Calculated properties

AuNaO4Sr2 (P4/mmm) (temperature: 300) was studied in Boltzmann equation in PET-MAD (on a structure that the potential relaxed and DFT didn't), where its free path beyond which half of the heat is carried at 300 K by the Boltzmann equation in a learned potential equals 10.9 nm.

Within r²SCAN, ClF3RbSb (I-42m) is found to have a formation energy of -2.44 eV per atom.

Within BSE on r2SCAN, F11PSi2 (P3m1) is found to have a linear dichroism of the P K edge of 1.828 Mb and a depth of the P K edge's first peak under the conduction band by the Bethe-Salpeter equation of 7.2 eV.

Within r²SCAN, B4P4N4Se3 (C2/m) is found to have a formation energy of -0.76 eV per atom.